DFT results

Q: What does DFT-PBE give for hcp Li (P63/mmc) (remark: doubtful: it includes the strain energy of another functional's geometry)?
A: The ΔE vs. BCC is -5.01 meV per atom.